HSE gives HfWPt4 in Pmmm, No. 47 a volume of 15.8 Å³/atom.
r²SCAN predicts that InS in Pnnm (+0.8% biaxial strain in the (001) plane) has an energy relative to the unstrained cell of 0.790 meV/atom and a mean in-plane stress, positive in tension of 0.640 GPa.
HSE gives Fe3Co4Ge in P4/mmm, No. 123 a theoretical band gap of 0.00 eV.
PET-OMat-S (machine-learned potential) gives ordered AlP0.25As0.25Sb0.5 in P-4m2, No. 115 a formation energy of -0.30 eV/atom.
r²SCAN predicts that Na3In3SeS5 in P31m, No. 157 has a static dielectric constant of 13.5.
SevenNet-0 (machine-learned potential) gives LaPd2Pt2Ag in Imm2 (remark: without LO-TO splitting) a highest zone-center phonon of 237 cm-1.
GGA-PBEsol predicts that Zn2MgAl2 in I4/mmm has a resistivity times mean free path, ρλ (along c) of 24.32 10⁻¹⁶ Ω m².
HSE predicts that CaCdGe in P4/nmm has an elastic constant C33 of 97.53 GPa, an elastic constant C44 of 32.96 GPa, a Poisson's ratio (Hill average) of 0.244, a longitudinal speed of sound in a polycrystal of 4.255 km/s, a transverse speed of sound in a polycrystal of 2.477 km/s and an elastic Debye temperature of 283.5 K.